Calculated properties

r²SCAN gives an O atom (bonded to 4 Zn; 3.20 Å from the defect) at an O vacancy (charge +2; the missing O was bonded to 4 Zn; nearest metals Zn at 1.9 Å, Zn at 2.3 Å, Zn at 2.3 Å, Zn at 2.6 Å and Zn at 3.1 Å) in amorphous ternary oxide containing indium and zinc in a mole ratio of 1 to 5 (remark: not checked against measurements; a learned potential made the glass; without the cell's charged background, about 0.2 eV higher per unit of positive charge; with the core hole its sign may differ) an initial-state oxygen 1s core-electron binding energy minus its mean value in the film without defects of 0.17 eV and an O 1s binding energy shift without final-state effects, relative to the same atom in the absence of the defect of 0.38 eV.

HSE predicts that lithium- and niobium-codoped wurtzite GaN, with 8.33% and 8.33% of cation sites occupied, respectively (no applied stress, one SQS realization with cell contents Ga40Li4Nb4N48) (remark: not checked against measurements) has a longitudinal acoustic velocity along c (open circuit) of 7.11 km/s.

GGA-PBEsol predicts that Sb_6 cluster on the clean m-HfO2(-111) surface (minimum-energy configuration found, non-reacted with the surface) (remark: the same calculation in r2SCAN+rVV10 missed its lab check; a larger cell may hold a lower, longer shape) has a binding energy per atom relative to isolated adatoms (positive = bound) of 1.52 eV, an E_detach (one atom to an isolated adatom) of 2.19 eV, an E_b/n relative to isolated gas-phase atoms (positive = bound) of 2.79 eV, an energy cost of dividing into two surface-bound clusters with 4 and 2 atoms of 1.04 eV and an energy cost of dividing into two surface-bound clusters with 3 and 3 atoms of 1.14 eV.

HSE06 ΔSCF on r2SCAN+rVV10 geometries gives a C atom (bonded to 3 H and Al; one of 2 alike) of intact adsorbed AlMe2Cl on amorphous SiO2 with 4.1 Si-CH3 per nm² (coverage 0.69 per nm²) (remark: its lab check passed, but had no case like this; one small patch, and a learned potential made the glass) a binding energy E_b of the carbon 1s level with respect to the vacuum level of the surface without adsorbates (calibrated to one measured line) of 287.86 eV.

ωB97M-V//ωB97X-D3(BJ) predicts that the gas-phase electron-impact dissociative ionization W(CO)3(PH3) + e⁻ → PH3⁺ + W(CO)3 + 2e⁻ (remark: not checked against measurements) has a minimum energy thermochemically required for the reaction at 0 K of 11.36 eV.

transition-state theory on optB88-vdW//r2SCAN+rVV10 predicts that the reaction Ru(dmbd)(CO)3 → Ru(dmbd)(CO)2* + CO* (Ru(dmbd)(CO)3 = tricarbonyl(2,3-dimethylbutadiene)ruthenium) at a full inhibitor layer of butanethiol (bound by BuSH → C4H9S* + ½ H2; 5.7 per nm²) on clean ruthenium (0001) surface (A = 1.57 nm², P = 10 Pa) (remark: not checked against measurements; from a constrained structure, not a true saddle; other bonds change too; the final products' energy is unknown; the inhibitors move aside, over an unknown barrier; the top may be a constrained point on the way into the layer; with estimated vibrations) has a log10 of the net turnover frequency in s⁻¹ at 150 °C, neglecting competing reactions of -44.2, a log10 of the net turnover frequency in s⁻¹ at 250 °C, neglecting competing reactions of -36.3 and a log10 of the net turnover frequency in s⁻¹ at 350 °C, neglecting competing reactions of -30.9.

transition-state theory on optB88-vdW//r2SCAN+rVV10 predicts that the reaction C2H3O2* + H2O → AcOH + OH* at a full inhibitor layer of acetic acid (bound by AcOH + NH2* → C2H3O2* + NH3; 4.3 per nm²) on amorphous Si3N4 with 4.3×10¹⁴ cm⁻² NH2 and 4.3×10¹⁴ cm⁻² NH (A = 1.16 nm², P = 10 Pa) (remark: r2SCAN+rVV10 missed its lab check on layers' densities and losses; its edge-sharing tetrahedra may be unusually reactive; one patch of a glass that a learned potential made; the saddle covers only part of the step; the slab has a lower form; the top comes before the co-reactant splits) has an Arrhenius activation energy at 250 °C, relative to the adsorbed state of 0.90 eV, a log10 of the surface reaction rate constant relative to the adsorbed state, k in s⁻¹, T = 250 °C of 2.6, a log10 of the back-reaction rate constant in s⁻¹ at 250 °C of 0.8 and a log10 of the reaction probability at 250 °C of -8.4.

rev-vdW-DF2//r2SCAN+rVV10 gives an inhibitor layer of methanesulfonic acid (bound by MeSO3H → CH3SO3* + ½ H2) on clean copper (111) surface (in-plane cell area 1.48 nm²) (remark: r2SCAN+rVV10 missed its lab check on layers' densities and losses) an areal density at saturation (limit: no sites left, or further molecules bound more than 0.8 eV less strongly than the first) of 5.4 molecules per nm².

LAK on r2SCAN geometries gives the 18 Zn atoms in amorphous In-Ga-Zn-O (In:Ga:Zn = 1:2:1) (defect-free, melt-quenched sample 3) (remark: such values missed their lab check; a learned potential made the glass) a ⁶⁷Zn C_Q magnitude averaged over all sites of 22.9 MHz, a magnitude of the ⁶⁷Zn quadrupole coupling constant C_Q averaged over the 11 atoms with 4 O nearest neighbors of 22.3 MHz and a magnitude of the ⁶⁷Zn quadrupole coupling constant C_Q averaged over the 6 atoms with 5 O nearest neighbors of 19.3 MHz.

scalar-relativistic Hartree-Fock gives a pair of neutral Se and La atoms in vacuum (most stable electronic state found, E = 0 for the dissociated atoms) (remark: not checked against measurements) an interaction potential at an internuclear distance of 1.3 Å of 75.67 eV, an interaction potential at an internuclear distance of 1.4 Å of 51.90 eV, an interaction potential at an internuclear distance of 1.5 Å of 35.23 eV, an interaction potential at an internuclear distance of 1.6 Å of 23.30 eV, an interaction potential at an internuclear distance of 1.8 Å of 8.755 eV and an interaction potential at an internuclear distance of 2 Å of 1.618 eV.

r2SCAN-D4//PBE0-D3(BJ) gives the gas-phase reaction Si(NHMe)(NMe2)3 → Si(NMe2)3 + NHMe (remark: not checked against measurements) a BDE at 298 K of 399.0 kJ mol⁻¹.

HSE06 on r2SCAN geometries gives an O atom (bonded to 1 In, 2 Ga and 1 Zn at 1.92 to 2.25 Å) in a-InGaZnO4 cooled at a rate of 3 × 10¹² K/s (defect-free, melt-quenched sample 8) (remark: such values missed their lab check; a learned potential made the glass) a nuclear quadrupole coupling constant C_Q of ¹⁷O of -1.73 MHz.

transition-state theory on optB88-vdW//r2SCAN+rVV10 predicts that tetrakis(dimethylamido)molybdenum adsorbed on a full inhibitor layer of bis(dimethylamino)dimethylsilane (bound by SiMe2(NMe2)2 + H* → SiC4H12N* + C2H7N; 1.8 per nm²), less one molecule per cell, on amorphous Al2O3 with 7.2×10¹⁴ OH/cm² (A = 1.11 nm², P = 10 Pa) (remark: not checked against measurements; its electronic state is in doubt; one patch of a glass that a learned potential made; the slab has a lower form; with estimated vibrations) has a log10 θ_eq of the intact molecule at 250 °C, neglecting reactions of -4.4.

r2SCAN-D4//ωB97X-D3(BJ) predicts that the gas-phase dissociative ionization e⁻ + GaMe2(OH2) → GaMe2 + H2O⁺ + 2 e⁻ (remark: not checked against measurements) has a minimum energy thermochemically required for the reaction at 0 K of 12.69 eV.

DD-PBE0 predicts that oxygen interstitial defect in a-In-Zn-O, In/Zn = 1/1 (site whose q = 0 optimized structure is a peroxide, cation distances 2.12 Å (Zn) and 2.19 Å (In) for one O, 2.25, 2.34 and 2.55 Å (all In) for the other, n-type limit with E_F at the CBM, ½O2 reservoir) (remark: a learned potential made the glass; not checked against measurements, and a related check on crystals missed; a single hole may be bound too weakly; one site in one model; includes a lasting rearrangement of the glass) has a defect formation energy, q = -1 of 0.52 eV.

HSE gives an O vacancy in a stack of orthorhombic Hf0.5Zr0.5O2 between W(001) electrodes (site coordinated to 1 W and 2 Zr, 1.9 Å from the electrode's surface plane at interface 2, 7.5×10¹³ cm⁻²) (remark: one site in one model; not checked against measurements) an E^f at E_F of the metal electrode, vs. O2 molecules of 5.43 eV, a scavenging energy for moving this site's O to an interstitial site inside the electrode (negative = favourable) of 5.47 eV and an O transfer energy from this site to the nearer interface (negative = favourable) of 0.69 eV.

r2SCAN+rVV10//rev-vdW-DF2 predicts that the reaction CH3CH2CH2CH3* → CH3CH2CH2CH2* + H* on Ni/Si-terminated NiSi(111) (remark: the same calculation in rev-vdW-DF2 missed its lab check) has a transition-state energy relative to the adsorbed reactant of 1.21 eV and a transition-state energy referenced to the vapor-phase reactant of 0.77 eV.

transition-state theory on r2SCAN+rVV10 gives the reaction Mo(NtBu)2(NMe2)2 → Mo(NtBu)(NMe2)2* + NtBu* (Mo(NtBu)2(NMe2)2 = bis(tert-butylimido)bis(dimethylamido)molybdenum) at a full inhibitor layer of aniline (bound by aniline → C6H6N* + ½ H2; 2.0 per nm²) on clean tungsten (110) surface (A = 1.48 nm², P = 10 Pa) (remark: not checked against measurements; an unconfirmed saddle; with estimated vibrations) a log10 of the frequency factor for reaction of the adsorbed molecule in s⁻¹ at 250 °C of 9.2 and a log10 of the surface reaction rate constant relative to the adsorbed state, k in s⁻¹, T = 250 °C of -13.2.

B3LYP-D4/C-PCM predicts that the intermediate in the aqueous cleavage of the Si-H bond of Si(OSiH3)3-H (a cluster model of silicon's native oxide) by F⁻ (3 further explicit waters, etchant at 1 mol/L, associative path; at this point: adduct) has a d(Si–H) for the bond to the leaving group of 1.480 Å, a Si-F bond length (entering group) of 1.781 Å and an entering group–reaction centre–leaving group bond angle of 87 deg.

B2GP-PLYP-D3(BJ)//ωB97X-D3(BJ) predicts that gaseous Nb(O)H (name: hydridooxoniobium) (remark: not checked against measurements; a ground state's spin is unsure) has an AEA of 0.97 eV and an E(neutral) − E(anion) at the anion's equilibrium geometry of 1.10 eV.

HISS gives an O vacancy decorated with NH near the interface of amorphous HfO2 on amorphous In2O3 (a-HfO2 side of interface 1, d = 5.4 Å) (remark: one site in one model; not checked against measurements) a binding energy (positive if bound) relative to a free NH radical, charge +1 before and after of 4.63 eV and a binding energy (positive if bound) relative to a free NH radical, charge 0 before and after of 6.54 eV.

HSE predicts that Sb_i diffusion in 4H-carborundum (path: the lowest for long-range travel within one plane, charge +3) (remark: not checked against measurements) has a migration energy of 4.06 eV.

r²SCAN gives Cl_Ni at the Σ5 (210)[001] STGB of CsCl-type NiAl (solute coverage of one atom per 0.73 nm²) (remark: not checked against measurements) a segregation energy at the most stable site, relative to a substitutional site in bulk NiAl (negative = favorable segregation) of -1.43 eV.

optB86b-vdW on r2SCAN geometries gives Cu diffusion by exchange with a vacancy in titanium(III) nitride (TiN) (#225) (substitutional on the Ti site, paired with V_Ti) (remark: not checked against measurements) an E_b(solute–vacancy), with E_b > 0 for attraction of -0.01 eV.